Simulation summary

Calculations on a neutral missing silver atom in Mg3La4Ag in P4/mmm (32-atom simulation cell) with r2SCAN+SOC yield a density of states within about 0.4 eV of the Fermi level of 1.039 states/eV per atom.